PBEsol on HSE06 geometries predicts that a calcium-on-hafnium substitution neighboring a carbon-on-oxygen substitution in monoclinic HfO2 (charge 0, spin 1, on the O site with 3 Hf at a mean 2.08 Å, about C1 symmetry, nucleus: O with 3 Hf at 2.13 to 2.19 Å and 1 Ca at 2.36 Å, 2.79 Å from the atom with the most spin) has a ¹⁷O Fermi contact term of -6.08 MHz, an anisotropic ¹⁷O hyperfine coupling constant b (A∥ = a + 2b) of -2.03 MHz, a ¹⁷O CQ of 1.19 MHz and a N↑ − N↓ in the atom's Voronoi cell of 0.037 electrons.

r2SCAN on HSE06 geometries gives the rhodium interstitial in alpha-Al2O3 [R-3c] (charge +1, spin 1, about S6 symmetry, nucleus: O with 4 Al at 1.85 to 1.98 Å, 4.66 Å from the atom with the most spin, mean of 6 alike) (remark: in a test radical the isotropic part was over 25% off the all-electron value) a ¹⁷O Fermi contact term of -1.61 MHz and an anisotropic ¹⁷O hyperfine coupling constant b (A∥ = a + 2b) of -0.32 MHz.